DFT results

LAK on r2SCAN geometries run on In-Ga-Zn oxide (amorphous, 3:1:1 metal atomic ratio), In atom (bonded to 5 O; to 6 O without the defect; 2.84 Å from the defect) at interstitial H (charge -1; as a hydroxyl; nearest metals Zn at 2.5 Å, Ga at 2.5 Å, Zn at 2.5 Å, In at 2.6 Å and In at 2.8 Å) (remark: such values missed their lab check, which had only other elements; a learned potential made the glass; it may ionize in a larger cell; metals trap two of the electrons, and in HSE06 such forms are almost never as stable as charge +1; includes a lasting rearrangement of the glass) finished: ¹¹⁵In C_Q = 207 MHz
transition-state theory on r2SCAN+rVV10 run on a-Si3N4 with 4.3 NH2/nm² and 4.3 NH/nm², reaction Mo(CO)6 → Mo(CO)5* + CO at a full inhibitor layer of HCOOH (bound by HCOOH + NH2* → CHO2* + NH3; 4.3 per nm²), supercell area 1.16 nm², p_gas = 10 Pa (remark: not checked against measurements; an unconfirmed saddle; its edge-sharing tetrahedra may be unusually reactive; one patch of a glass that a learned potential made; the slab has a lower form; with estimated vibrations) finished: log10 of the first-order pre-exponential factor for reaction of the adsorbed species in s⁻¹ at 250 °C = 12.5, log10 of the first-order rate constant for reaction of the adsorbed species, in s⁻¹, at 250 °C = -0.4
HSE06 on r2SCAN geometries run on amorphous InGaO_x (In/Ga = 1/5), Ga atom (neighbours O at 1.80, 1.83, 1.93 and 1.96 Å; nearest metal Ga at 2.91 Å; 2.04 Å from the defect) at an O vacancy (charge +2; the missing O was bonded to 3 Ga; nearest metals Ga at 2.0 Å, Ga at 2.2 Å, Ga at 2.3 Å, Ga at 3.2 Å and Ga at 3.9 Å) (remark: such values missed their lab check; a learned potential made the glass) finished: C_Q(⁷¹Ga) = 35.7 MHz, EFG asymmetry parameter η = 0.74
ωB97M-V//PBE0-D3(BJ) in PySCF run on gas-phase reaction CuCp → Cu + Cp (remark: not checked against measurements) finished: bond dissociation enthalpy at 298 K = 238.1 kJ/mol
scalar-relativistic r2SCAN run on pair of neutral C and Nb atoms in vacuum, lowest electronic state found, interaction energy divided by the bare nuclear Coulomb repulsion (remark: not checked against measurements) finished: screening function at r = 0.4 Å = 0.112, screening function at r = 0.45 Å = 0.0911, screening function at r = 0.5 Å = 0.0751, screening function at r = 0.6 Å = 0.0521, screening function at r = 0.7 Å = 0.0357, screening function at r = 0.8 Å = 0.0237
HSE06 (partly with r2SCAN force constants) + T-matrix and Boltzmann transport run on cubic gallium arsenide, substitutional antimony on the arsenic site, charge state 0, defect concentration 1×10²⁰ cm⁻³, T = 300 K, within the RTA (remark: the same calculation in r2SCAN missed its lab check) finished: 50% accumulation frequency of the lattice thermal conductivity = 1.7 THz, phonon mean free path Λ corresponding to a normalized cumulative thermal conductivity of 50% = 210 nm
r2SCAN+rVV10 run on atomic Cl adsorbed on Ir(111), with a quarter layer of O in fcc hollows (2×2), adsorbate loading of 0.98 per nm² finished: q_ads (Bader, net) = -0.39 e, work function change upon adsorption = 0.29 eV, size of the Hirshfeld-partitioned spin moment on the adsorbed species = 0.00 Bohr magnetons
transition-state theory on rev-vdW-DF2//r2SCAN+rVV10 run on otherwise H-passivated Si(001)-2×1 surface, reaction SiH4(g) → SiH3* + H* (dissociative adsorption; SiH3 goes to the Ge atom and H to the Si atom) at the two atoms of one dimer (bare Si and bare Ge), slab model with a 2.36 nm² lateral cell (remark: r2SCAN+rVV10 missed its lab check on barriers) finished: log10(k/s⁻¹) from the adsorbed state at 800 °C = 10.4
DD-r2SCAN run on m-hafnium oxide, carbon–lithium complex (C_{O}–Li_{i}), most favourable atomic arrangement for each defect charge (remark: not checked against measurements) finished: lowest eigenvalue of the elastic dipole tensor in charge state +1, with the Fermi level at the VBM (positive for lattice expansion) = 0.5 eV, median eigenvalue of P_ij for q = +1 and E_F = E_v (positive = lattice expansion) = 13.7 eV, most positive principal value of the elastic dipole tensor for charge state +1, Fermi level pinned at the VBM (positive for an expansive defect) = 21.9 eV
rev-vdW-DF2 run on HF* on Si-terminated t-MoSi2(112) finished: r(F–H) within the adsorbate = 0.95 angstrom
r²SCAN run on W segregated at the Σ3 (111)[1-10] symmetric tilt grain boundary in fcc Cu, substitutional at a Cu site 2.1 Å from the GB plane, one solute per 0.66 nm² (remark: this method missed its lab check) finished: solute binding energy relative to a substitutional site in bulk Cu, negative if bound = -0.03 eV
optB88-vdW//r2SCAN+rVV10 run on native oxide of molybdenum, modeled as amorphous MoO3 with 4.1 OH per nm², reaction O-H* + MoO2Cl2 → O-MoO2Cl* + HCl at a full inhibitor layer of aniline (bound by aniline + OH* → C6H6N* + H2O; 2.7 per nm²), less one molecule per cell,, 1.46 nm² of surface per supercell (remark: not checked against measurements; a structure isn't fully relaxed; one patch of a glass that a learned potential made) finished: reaction energy from the separated reactants to the adsorbed products = -0.69 eV
ωB97M-V//ωB97X-D3(BJ) run on the gas-phase ligand exchange YCl3 + BH3 → YHCl2 + BH2Cl (remark: not checked against measurements) finished: enthalpy change from reactants to products at 298 K = 129.2 kJ/mol, Gibbs free energy of reaction at 100 °C and 1 bar = 118.8 kJ/mol, Gibbs free energy of reaction at 200 °C and 1 bar = 115.5 kJ/mol, Gibbs free energy of reaction at 300 °C and 1 bar = 112.1 kJ/mol, Gibbs free energy of reaction at 400 °C and 1 bar = 108.7 kJ/mol
ωB97M-V/C-PCM//B3LYP-D4 with no outer waters run on complex formation in water (C6H4O2²⁻ + [Ce(H2O)8]³⁺ ⇌ [Ce(C6H4O2)(H2O)7]⁺ + H2O), ligand, in any protonation state: catecholate (remark: the same calculation in ωB97M-V/SMD missed its lab check) finished: decadic logarithm of the complexation constant at 25 °C = 42.4
HSE06-D3(BJ)//r2SCAN+rVV10 run on amorphous Al2O3 with 7.2 OH per 100 Å² of surface, reaction Hthd → thd* + H* (by O-H scission; Hthd = 2,2,6,6-tetramethyl-3,5-heptanedione (enol)), 2.22 nm² of surface per supercell (remark: r2SCAN+rVV10 missed its lab check on barriers; one patch of a glass that a learned potential made; the slab has a lower form) finished: activation energy E_a referenced to the adsorbed state = 0.81 eV, E_TS relative to the separated reactants = -0.66 eV
ωB97M-V/SMD//B3LYP-D4 with 12 explicit outer waters run on Ta(OH)3(H2O)3²⁺ (aq), S = 0 state in an octahedral environment finished: mean total intrinsic atomic orbital (IAO) charge of the outer-shell waters = 0.80 e